First-principles data

Within LDA, an ultrathin sheet of Zr$_{3}$S$_{2}$Se$_{3}$Te (Cm, no. 8) (2L) is found to have a N(E) within ~0.2 eV of E$_{F}$ of 0.137 states/eV per atom.
Ta$_{4}$NbMo$_{5}$ (P4/mmm, no. 123) was studied in HSEsol, where its N(E) within ~0.2 eV of E$_{F}$ equals 0.610 states/eV per atom.